Simulation summary

Formula, Symmetry, System, Method, Remark, Result
CaTi2Pb2, P4/nmm, -, MACE-MPA-0 (machine-learned potential), doubtful: it relaxed to a cell whose proportions differ from the given one's by over 8%, elastic constant C44 20.98 GPa
Co6TiSiGe5, P6mm, -, SevenNet-l3i5 (machine-learned potential), -, bulk modulus 176 GPa
BaCuNiAs2, I-4m2, -, PBEsol, -, density of states within about 0.2 eV of the Fermi level 0.590 states/eV per atom
Mg2CdZnO4, Pm, +2% biaxial strain in the (001) plane, PBEsol, -, lowest optical phonon at the zone centre (negative if imaginary) 82.46 cm⁻¹
Cs2SiF6, Fm-3m, using the Tl2SiF6 cell parameters, PBE0@PBE, -, calculated smallest direct gap 11.05 eV
ZrNbN2, P-3m1, -, PET-OMAD-S (machine-learned potential), -, formation energy -1.6 eV per atom
B2 WMo, Pm-3m, -, PBEsol, -, density 14.99 g/cm³; mean distance to the nearest neighbour 2.720 Å
ZnCdAl, P4mm, -3% uniaxial strain along [110], PBEsol, doubtful, longest distance from Zn to its first shell of neighbours 2.890 Å